Calculated properties

| Crystal | Case | Functional | Remark | Result |
|---|---|---|---|---|
| cubic BN (F-43m) with Ge/(Ge+N) = 1.56% (1.3×10²¹ cm⁻³) | periodic array of neutral dopants, at the undoped r2SCAN lattice, site symmetry 3m | r2SCAN | not checked against measurements; another form is close in energy, and other methods may prefer it | ⟨d<sub>NN</sub>⟩ around Ge 1.835 Å; d<sub>min</sub>(Ge–NN) 1.810 Å; longest bond length around Ge 1.908 Å; off-site displacement of the germanium atom 0.05 Å; total spin moment per impurity 1 Bohr magnetons; mean radius R<sub>1</sub> of the replaced atom's first coordination shell in the dopant-free host 1.563 Å |
| Fd-3m diamond containing 1.4×10²¹ cm⁻³ of substitutional Ge (0.781% of all C sites) | periodic array of neutral dopants, at the undoped r2SCAN lattice, site symmetry -43m | r2SCAN | not checked against measurements | ⟨d<sub>NN</sub>⟩ around Ge 1.764 Å; off-site displacement of the germanium atom 0.00 Å; mean radius R<sub>1</sub> of the replaced atom's first coordination shell in the dopant-free host 1.541 Å |